Relaxed structures from a DFT study of the reaction H2O(g) → OH* + H* (dissociative adsorption; OH goes to the Ga atom and H to the As atom) at a threefold atom at the trench's edge and the dimer atom that it bears (bare Ga and bare As) on clean GaAs(001)-β2(2×4)

They can include metastable forms and reference structures, such as a clean host or a free molecule. Learned potentials proposed many of the starting structures, and made any amorphous part.

A slab (As56Ga44H26O), relaxed in r2SCAN+rVV10 with the first 56 atoms held:
127
Lattice="15.9741 0 0 0 15.9741 0 0 0 25" pbc="T T F"
H 0.833 0 6
H 3.16 0 6
H 7.154 0 6
H 8.82 0 6
H 11.147 0 6
H 15.141 0 6
H 3.16 3.994 6
H 4.827 3.994 6
H 7.154 3.994 6
H 11.147 3.994 6
H 12.814 3.994 6
H 15.141 3.994 6
H 0.833 7.987 6
H 3.16 7.987 6
H 7.154 7.987 6
H 8.82 7.987 6
H 11.147 7.987 6
H 15.141 7.987 6
H 3.16 11.981 6
H 4.827 11.981 6
H 7.154 11.981 6
H 11.147 11.981 6
H 12.814 11.981 6
H 15.141 11.981 6
As 1.997 0 6.994
As 5.99 0 6.994
As 9.984 0 6.994
As 13.977 0 6.994
As 1.997 3.994 6.994
As 5.99 3.994 6.994
As 9.984 3.994 6.994
As 13.977 3.994 6.994
As 1.997 7.987 6.994
As 5.99 7.987 6.994
As 9.984 7.987 6.994
As 13.977 7.987 6.994
As 1.997 11.981 6.994
As 5.99 11.981 6.994
As 9.984 11.981 6.994
As 13.977 11.981 6.994
Ga 1.997 1.997 8.406
Ga 5.99 1.997 8.406
Ga 9.984 1.997 8.406
Ga 13.977 1.997 8.406
Ga 1.997 5.99 8.406
Ga 5.99 5.99 8.406
Ga 9.984 5.99 8.406
Ga 13.977 5.99 8.406
Ga 1.997 9.984 8.406
Ga 5.99 9.984 8.406
Ga 9.984 9.984 8.406
Ga 13.977 9.984 8.406
Ga 1.997 13.977 8.406
Ga 5.99 13.977 8.406
Ga 9.984 13.977 8.406
Ga 13.977 13.977 8.406
As 4.015 2.007 9.81
As 11.97 1.963 9.758
As 0.044 2.076 9.768
As 8.005 2.078 9.802
As 8.004 5.906 9.807
As 4.015 5.977 9.81
As 11.973 9.949 9.76
As 4.015 9.996 9.807
As 0.048 10.061 9.759
As 8.005 10.065 9.802
As 8.005 13.903 9.806
As 4.015 13.967 9.812
As 12.047 5.996 9.901
As 15.954 5.953 9.9
As 15.956 13.931 9.899
As 12.049 13.968 9.898
Ga 8.059 0.007 11.078
Ga 8.052 7.986 11.067
Ga 4.089 0 11.161
Ga 12.297 0.06 11.219
Ga 15.817 0.094 11.16
Ga 4.079 7.987 11.153
Ga 12.327 8.063 11.233
Ga 15.789 8.093 11.166
Ga 12.158 3.897 11.265
Ga 4.111 3.991 11.292
Ga 12.199 11.87 11.274
Ga 4.107 11.98 11.291
Ga 8.05 11.982 11.343
Ga 15.945 3.926 11.358
Ga 8.041 3.989 11.351
Ga 15.923 11.901 11.356
As 10.137 0.011 12.416
As 10.145 8.003 12.418
As 1.963 0.009 12.464
As 6.097 0.004 12.471
As 1.954 8.001 12.451
As 6.086 7.983 12.463
As 14.073 0.726 12.782
As 14.023 3.266 12.783
As 2.102 3.988 12.775
As 10.066 3.99 12.759
As 14.078 8.718 12.817
As 14.037 11.257 12.817
As 2.097 11.976 12.763
As 6.07 11.978 12.844
As 10.083 11.972 12.769
As 6.066 3.98 12.853
Ga 2.702 1.848 13.833
Ga 2.678 6.147 13.807
Ga 9.482 6.139 13.788
Ga 2.69 9.838 13.823
Ga 9.462 9.841 13.816
Ga 2.683 14.122 13.814
Ga 9.471 14.122 13.791
Ga 9.717 1.844 13.959
Ga 6.123 1.782 14.13
Ga 6.085 6.182 14.093
Ga 6.084 9.776 14.1
Ga 6.093 14.179 14.102
H 12.193 1.119 14.641
H 12.161 2.644 14.654
O 11.63 1.868 14.914
As 4.154 1.245 15.617
As 8.058 1.263 15.623
As 4.139 6.73 15.598
As 8.035 6.719 15.598
As 4.142 9.237 15.614
As 8.024 9.231 15.618
As 4.143 14.709 15.604
As 8.047 14.723 15.61
